tetragonal WFe2Te4 [I-42m] by DFT (r2SCAN) -> ρ 6.32 g cm⁻³, ΔE vs. competing phases 77 meV/atom, E_coh per atom 3.82 eV/atom
HgBr2 [Pnma] by DFT (r2SCAN) -> electronic dielectric permittivity ε_el (r2SCAN meta-GGA) 4.17
tetragonal TaTl2LiTe4 [I-42m] by r²SCAN+rVV10 -> ρ 7.11 g cm⁻³, E_coh per atom 3.57 eV/atom
monoclinic (H3O)Cl·H2O [Pm] by hybrid DFT (HSE06) -> computed band gap 6.6 eV
tetragonal Pb2Tl4Rh3 [I4/mcm] by DFT (r2SCAN) -> shear modulus of elasticity 31 GPa, modulus of elasticity in tension 83 GPa
orthorhombic EuLiAs [Pnma] by DFT-PBE -> V/N 22 Å³/atom
BaCo3O4 [Pmm2] by r²SCAN+U -> V/N 12 Å³/atom
trigonal Ga6Au2Pd [P-3m1] by DFT (r2SCAN) -> bulk modulus B_0 89 GPa
rhombohedral Al2Co4TaTi [R-3m] by DFT (r2SCAN) -> largest atomic magnetic moment 1.03 μ_B, volume magnetization μ_0M 0.35 T, absolute value of the spin polarization at E_F 100 %, energy gain of the FM state over the most stable alternative spin configuration 45.9 meV per magnetic atom
orthorhombic RuBaO2N [Imma] by a test of r²SCAN's magnetic order (no splitting calculated) -> mean altermagnetic spin-splitting energy calculated with the HSE06 hybrid functional 0.000 eV
UNI2 [Immm] by r²SCAN+rVV10 -> V/N 32 Å³/atom
hexagonal Al3FeY3Ge2 [P-62m] by DFT (r2SCAN) -> V/N 20 Å³/atom